Relaxed structures from a DFT study of an ordered monolayer of the phosphonic acid C12H24F3O3P (R-PO(OH)2 → RPO3H* + H*, R = 12,12,12-trifluorododecyl, H* on a surface anion) on bare α-Al2O3(0001)

They can include metastable forms, forms that only their symmetry keeps from distorting, and reference structures, such as a clean host or a free molecule. Many lattices were held, and may come from another functional. Learned potentials proposed many of the starting structures, and made any amorphous part.

A slab (32 Al, 36 C, 9 F, 72 H, 57 O and 3 P atoms), relaxed in rev-vdW-DF2 with the first 20 atoms held:
209
Lattice="8.9827 -3.1117 0 -1.7965 9.3351 0 0 0 42" pbc="T T F"
Al 4.492 -1.556 1
Al 0.001 0 1
Al 3.594 3.112 1
Al -0.897 4.668 1
O 7.409 -2.522 1.137
O 2.917 -0.966 1.137
O 5.79 -0.487 1.137
O 8.362 -0.103 1.137
O 1.299 1.069 1.137
O 3.871 1.453 1.137
O 6.511 2.146 1.137
O 2.019 3.702 1.137
O 4.892 4.181 1.137
O 7.464 4.565 1.137
O 0.401 5.737 1.137
O 2.972 6.121 1.137
Al 5.39 1.038 2.002
Al 0.899 2.593 2.002
Al 4.492 5.705 2.002
Al 0.001 7.261 2.002
Al 7.186 -1.037 2.3
Al 2.698 0.519 2.299
Al 6.29 3.629 2.298
Al 1.796 5.189 2.301
O 4.271 0.068 3.294
O 6.788 0.557 3.283
O -0.21 1.615 3.297
O 2.297 2.114 3.312
O 5.102 2.494 3.296
O 0.628 4.044 3.294
O 3.378 4.737 3.305
O 5.889 5.221 3.306
O -1.115 6.296 3.295
O 1.401 6.781 3.296
O 4.213 7.152 3.311
O -0.285 8.717 3.306
Al 3.597 3.123 4.175
Al -0.894 4.66 4.18
Al 7.183 6.223 4.155
Al 2.688 7.772 4.201
Al 5.393 1.036 4.617
Al -0.005 7.248 4.643
Al 0.919 2.613 4.654
Al 4.483 5.711 4.657
O 7.614 -2.62 5.527
O 5.574 -0.603 5.471
O 8.363 0.094 5.45
O 3.86 1.68 5.496
O 6.7 2.043 5.458
O 2.24 3.604 5.547
O 4.734 4.087 5.532
O 7.459 4.793 5.535
O 0.209 5.614 5.473
O 2.969 6.32 5.533
O 1.3 8.26 5.484
O 1.14 0.98 5.554
Al 7.14 -0.986 6.387
Al 2.761 0.482 6.389
Al 6.313 3.55 6.466
Al 1.739 5.221 6.487
Al 0.014 0.017 6.717
Al 3.643 3.123 6.755
Al -0.862 4.658 6.792
Al 2.689 7.775 6.857
O 6.951 0.431 7.534
O 0.654 4.19 7.633
O 6.074 -1.977 7.665
O 8.636 -1.521 7.727
O 1.566 -0.459 7.684
O 4.096 0.052 7.665
O 5.118 2.655 7.672
O 7.705 3.102 7.671
O 1.511 6.693 7.652
O 2.407 2.099 7.822
O 3.312 4.662 7.772
O 6.014 5.143 7.755
Al 5.478 1.018 8.213
H 7.95 -1.7 8.416
H 1.599 0.144 8.473
H 2.766 4.304 8.542
H 6.541 4.712 8.486
H 2.925 1.709 8.559
Al 4.451 5.916 8.627
Al 0.018 6.992 8.592
Al 0.735 2.848 8.826
O -1.162 7.946 9.829
O 1.009 1.146 9.877
O 1.946 3.853 9.889
O 8.282 0.146 10.026
O 5.801 0.907 9.973
O 3.272 5.979 10.012
O 5.806 6.384 9.978
O 0.69 6.132 10.124
P 0.132 -0.032 10.375
P 1.95 5.311 10.46
P 6.984 0.351 10.795
H 6.794 -1.825 10.919
O 6.544 -1.021 11.469
H 0.496 8.526 11.872
H 4.045 4.232 11.997
H 6.262 2.16 12.104
H -0.955 5.205 12.075
C 7.122 1.479 12.22
C -1.556 9.198 12.162
C 2.076 5.125 12.251
H 6.866 5.177 12.441
H 1.447 4.257 12.503
H 8.704 -2.389 12.619
C 1.705 -0.242 12.618
H 2.151 0.769 12.661
C 3.523 4.893 12.716
H 4.064 5.856 12.693
H 1.637 6.009 12.744
H -0.054 2.826 13.27
H 6.355 -0.013 13.607
C 7.088 0.81 13.611
H 2.144 7.962 13.693
H 5.705 3.779 13.868
H -0.353 7.352 13.851
C 0.035 8.385 13.964
H 3.196 3.24 14.067
C -0.532 3.411 14.08
C 3.612 4.266 14.108
H 6.719 1.55 14.342
H 0.127 4.283 14.255
C 3.263 -1.007 14.491
C 5.043 4.211 14.645
H 3.613 0.018 14.729
H -0.619 8.87 14.715
H 2.973 4.824 14.819
H 5.413 5.242 14.815
H 7.912 -1.514 15.143
H 1.468 1.871 15.107
C 8.416 -0.551 15.354
H 1.248 6.415 15.466
H 3.702 7.004 15.515
H 4.857 2.35 15.721
H 7.318 3.071 15.68
C 1.591 7.437 15.724
C 0.839 2.31 15.906
C 5.187 3.389 15.924
H 7.8 -0.045 16.123
H 1.306 3.287 16.145
C 3.004 7.363 16.297
C 6.611 3.359 16.482
H 0.896 7.794 16.509
H 5.145 -0.952 16.561
H 4.495 3.775 16.698
H 6.914 4.38 16.79
H 0.501 0.412 16.899
H 2.986 0.877 16.869
C 0.909 1.413 17.142
H 2.782 5.432 17.25
H 6.389 1.399 17.36
H -0.128 5.022 17.351
H 5.22 6.06 17.386
C 3.097 6.459 17.525
C 2.336 1.27 17.674
C 6.766 2.398 17.659
H 0.255 1.821 17.938
H 2.734 2.277 17.912
C 4.493 6.414 18.142
C -0.784 5.372 18.172
H 2.37 6.801 18.288
H 6.607 -1.89 18.398
H 6.11 2.727 18.49
H -0.399 6.366 18.47
H 4.543 -0.179 18.646
H 2.093 -0.634 18.693
C 2.47 0.384 18.913
H 7.93 0.304 19.05
H 4.281 4.495 19.121
H 1.418 3.912 19.181
H 6.705 5.161 19.279
C 3.912 0.306 19.415
C -0.687 4.416 19.359
C 4.573 5.53 19.386
H 4.305 1.333 19.524
H 1.825 0.776 19.72
C 0.717 4.288 19.949
C 5.965 5.521 20.017
H 3.831 5.868 20.133
H 7.609 1.652 20.152
H 8.056 -2.781 20.277
H 1.079 5.285 20.253
H 6.182 -0.888 20.476
C 4.067 -0.429 20.748
H 1.928 7.861 20.651
H 0.432 2.327 20.878
F 3.063 2.855 20.97
F -0.651 7.18 20.999
H 5.721 3.614 21.054
C 5.523 -0.402 21.215
C 0.725 3.352 21.161
H 5.872 0.637 21.334
C 6.026 4.651 21.275
H 3.425 0.042 21.511
C 2.064 3.257 21.841
H 0.009 3.694 21.927
C 7.403 4.591 21.88
H 5.343 5.032 22.052
F -1.109 8.936 22.239
F 2.475 4.455 22.352
C 5.763 -1.088 22.535
F 3.556 6.94 22.525
F 7.102 -1.107 22.849
F 2.064 2.359 22.863
F 7.446 3.802 22.992
F 5.12 -0.476 23.568
